DFT results

CoCuAl (space group #6); GGA-PBE; heat of formation -0.11 eV/atom
VMoS4 (space group #187); PBE+D3(BJ); heat of formation -1.01 eV/atom
Fe4Co5Pt (space group Cmmm); LDA (remark: doubtful: it includes the strain energy of another functional's geometry); heat of formation 0.12 eV/atom
Al6P3As2Sb (space group #8); LDA (remark: doubtful: it includes the strain energy of another functional's geometry); heat of formation -0.45 eV/atom
ErNbO2 (space group #166); SevenNet-l3i5 (machine-learned potential); heat of formation -2.10 eV/atom
Li3Cr3CoO8 (space group C2/m); PBE+U; heat of formation -2.17 eV/atom
Sr2ZrSnO6 (space group #123); GGA-PBE; heat of formation -2.74 eV/atom
ordered Hf0.5Zr0.5SiO4 (space group #12); r²SCAN+D3(BJ) (remark: doubtful: it includes the strain energy of another functional's geometry); heat of formation -3.16 eV/atom